Simulation summary

## ScV (Pm-3m)
MACE-MPA-0 (machine-learned potential) results
remark: not the ground state; without LO-TO splitting
highest Γ-point phonon frequency: 176 1/cm